binary-encounter-Bethe (BEB) theory on Hartree-Fock orbitals with an ωB97M-V threshold run on gaseous ZrCl3(OEt), name: trichloro(ethoxo)zirconium (remark: not checked against measurements; Hartree-Fock's electronic state may differ from DFT's) finished: total electron-impact ionization cross section at 100 eV = 18.9 Å², total electron-impact ionization cross section at 200 eV = 15.0 Å², total electron-impact ionization cross section at 500 eV = 8.83 Å², total electron-impact ionization cross section at 1000 eV = 5.35 Å²
binary-encounter-Bethe (BEB) theory on Hartree-Fock orbitals with an ωB97M-V threshold run on gaseous SiF3(OAc), name: (acetato)trifluorosilane (remark: not checked against measurements) finished: total electron-impact ionization cross section at 100 eV = 10.9 Å², total electron-impact ionization cross section at 200 eV = 9.81 Å², total electron-impact ionization cross section at 500 eV = 6.35 Å², total electron-impact ionization cross section at 1000 eV = 4.00 Å²
binary-encounter-Bethe (BEB) theory on Hartree-Fock orbitals with an ωB97M-V threshold run on gaseous CH3CHFCH3, name: 2-fluoropropane (remark: not checked against measurements; its ionization threshold is unsure) finished: total electron-impact ionization cross section at 100 eV = 8.46 Å², total electron-impact ionization cross section at 200 eV = 7.06 Å², total electron-impact ionization cross section at 500 eV = 4.30 Å², total electron-impact ionization cross section at 1000 eV = 2.64 Å²
binary-encounter-Bethe (BEB) theory on Hartree-Fock orbitals with an ωB97M-V threshold run on gaseous ZrClBr3, name: tribromochlorozirconium (remark: not checked against measurements; Hartree-Fock's electronic state may differ from DFT's) finished: total electron-impact ionization cross section at 100 eV = 16.7 Å², total electron-impact ionization cross section at 200 eV = 12.7 Å², total electron-impact ionization cross section at 500 eV = 7.25 Å², total electron-impact ionization cross section at 1000 eV = 4.34 Å²
binary-encounter-Bethe (BEB) theory on Hartree-Fock orbitals with an ωB97M-V threshold run on gaseous InCl3(CO), name: carbonyltrichloroindium (remark: not checked against measurements) finished: total electron-impact ionization cross section at 100 eV = 14.7 Å², total electron-impact ionization cross section at 200 eV = 11.9 Å², total electron-impact ionization cross section at 500 eV = 7.18 Å², total electron-impact ionization cross section at 1000 eV = 4.41 Å²
binary-encounter-Bethe (BEB) theory on Hartree-Fock orbitals with an ωB97M-V threshold run on gaseous N2H4, name: hydrazine (remark: not checked against measurements) finished: total electron-impact ionization cross section at 100 eV = 5.25 Å², total electron-impact ionization cross section at 200 eV = 4.29 Å², total electron-impact ionization cross section at 500 eV = 2.57 Å², total electron-impact ionization cross section at 1000 eV = 1.57 Å²
binary-encounter-Bethe (BEB) theory on Hartree-Fock orbitals with an ωB97M-V threshold run on gaseous ZrH2F2, name: difluorodihydridozirconium (remark: not checked against measurements; Hartree-Fock's electronic state may differ from DFT's) finished: total electron-impact ionization cross section at 100 eV = 6.42 Å², total electron-impact ionization cross section at 200 eV = 5.53 Å², total electron-impact ionization cross section at 500 eV = 3.50 Å², total electron-impact ionization cross section at 1000 eV = 2.19 Å²
binary-encounter-Bethe (BEB) theory on Hartree-Fock orbitals with an ωB97M-V threshold run on gaseous AlCl3(PH3), name: trichloro(phosphine)aluminium (remark: not checked against measurements) finished: total electron-impact ionization cross section at 100 eV = 15.5 Å², total electron-impact ionization cross section at 200 eV = 11.8 Å², total electron-impact ionization cross section at 500 eV = 6.65 Å², total electron-impact ionization cross section at 1000 eV = 3.97 Å²